## NiPtRbF5 (Imma)
PBE+U results
a: 6.375 Å
length of lattice vector b: 7.508 Å
lattice constant c: 10.71 Å

## Al2NP (P-4m2)
r2SCAN results
lowest ω_opt(Γ) (< 0 if imaginary): 225.7 1/cm

## MgO (P6_3mc), same cell size and shape as ZnO
PBE results
computed band gap: 3.47 eV
measured: unstrained MgO (phase not stated): band gap = 7.8 eV (bulk value, approximate)

## Y2Sc2InN5 (R3m), -4.5% biaxial strain in the (11-20) plane
PBE results
hole effective mass (harmonic mean over directions): 0.738 m_e
total energy per atom referenced to zero strain: 67.55 meV atom⁻¹
mean in-plane stress σ_∥ (positive = tensile): -19.30 GPa

## PbLaLiP2 (Pmmm), -2.25% (001) biaxial strain
vdW-DF-cx results
remark: doubtful
total energy per atom referenced to zero strain: 10.91 meV atom⁻¹

## In6P4SbAs (C2), shear strain of +3.6% between the [100] and [010] directions
PET-MAD-S 1.6+D3(BJ) (machine-learned potential) results
total energy per atom referenced to zero strain: 3.806 meV atom⁻¹
shearing stress: 1.306 GPa

## ZrHfN2 (P-6m2), on the lattice of ZrTiN2
r2SCAN+rVV10 results
electronic density of states near the Fermi level (within about 0.2 eV): 0.220 states/eV per atom

## CdGePCl (P3m1), same cell size and shape as CdSnPCl
r2SCAN results
electronic density of states near the Fermi level (within about 0.2 eV): 0.264 states/eV per atom